Computed values

Formula	Space group	System	Method	Remark	Interstitial sulfur binding energy [eV]
Hf₄TiN₅	No. 166	S in an interstitial position (Sᵢ)	r2SCAN	with the framework broken	-4.79